Crystal; System; Method; Remark; Quadrupole coupling C_Q of ¹⁷O [MHz]
amorphous InGaZnO4 (cooled at 3 K/ps); "O atom (bonded to 2 In, 1 Ga and 1 Zn; 2.44 Å from the defect) at interstitial H (charge -1; as H on metal; nearest metals Zn at 1.6 Å, Zn at 1.7 Å, Ga at 2.7 Å, In at 2.9 Å and In at 3.3 Å)"; LAK on r2SCAN geometries; "such values missed their lab check; a learned potential made the glass; usually not the lowest form at this charge; the sign means little, as η is near 1"; -2.50